Simulation summary

HISS run on a regular Si-O bond near the interface of nitrided SiO2 on Si(001), 0.9 Å into the amorphous SiO2 from interface 1, total charge 0, reaction: among the atoms of Si-O + HF, a step that breaks F-H and forms Si-F and O-H (remark: one path at one site in one model; not checked against measurements) finished: reaction energy (final less initial state) = 1.11 eV